Computed values

Crystal; Space group; Theory; Energy of formation [eV/atom]
C6Ca3Li2Mg4P5; R3m, No. 160; r2SCAN; -0.74
Zr2Nb; P-3m1; r2SCAN; 0.12
AsBO3; Pa-3, No. 205; r2SCAN; -1.88
Ge2SbSe2; R3m, No. 160; HSE06+D3; -0.16
AgGaHg2Te4; I-42m, No. 121; HSE06+D3; -0.25
BeCu4Zn3; P4/mmm, No. 123; r2SCAN; -0.11
Co2MnNiSb3TaV; Cm, No. 8; r2SCAN; -0.28
ZnSb2Te; R3m; HSE06; -0.21